Si dangling bond (backed by two Si and one O) with added H near the interface of HfO2/SiO2 on Si(001) (model 2), d = 0.6 Å into Si, interface 4: lower Si(001)/SiO2 by hybrid DFT (HSE06) (remark: one site in one model; a lower structure may be missing; this method missed its lab check) => binding energy ΔE_b at E_F − E_V(Si) = 0 (reference: H interstitial 6.5 Å into the Si, positive for a bound state) 2.05 eV, H binding energy referenced to an interstitial site 6.5 Å inside the Si (Fermi level at the center of the Si bandgap, positive if favorable) 2.81 eV, BE vs. interstitial H at depth 6.5 Å in Si (E_F at Si CB edge, positive = bound) 2.61 eV